DFT results

A Zn atom (neighbours O at 1.91, 1.96, 1.96 and 2.19 Å; nearest metal Ga at 2.69 Å; 2.92 Å from the defect) at an O vacancy (charge +1; the missing O was bonded to 1 In, 1 Ga and 2 Zn; nearest metals Zn at 2.1 Å, Ga at 2.2 Å, In at 2.4 Å, Zn at 2.9 Å and Zn at 2.9 Å) in amorphous InGaZnO4 of low density (4.75 g/cm³) was studied in LAK on r2SCAN geometries (remark: not checked against measurements; a learned potential made the glass; the isotropic part lacks core polarization; this form is never the stable one in HSE06), where its a_iso(⁶⁷Zn) equals 17.5 MHz, its smallest-magnitude ⁶⁷Zn A-tensor principal component equals 16.1 MHz, its ⁶⁷Zn hyperfine coupling Ayy (intermediate-magnitude principal value) equals 16.9 MHz and its largest-magnitude principal component of the zinc-67 hyperfine interaction equals 19.4 MHz.